Formula, Case, Theory, Remark, Base-10 logarithm of the desorption rate constant in s⁻¹ at 200 °C, Base-10 logarithm of the desorption rate constant in s⁻¹ at 300 °C, Base-10 logarithm of the desorption rate constant in s⁻¹ at 400 °C
chd adsorbed on Mo(321), "chd: 1,3-cyclohexadiene", detailed balance with unit sticking on r²SCAN+rVV10//rev-vdW-DF2, the same calculation in rev-vdW-DF2 missed its lab check on binding energies, -17.8, -11.6, -7.3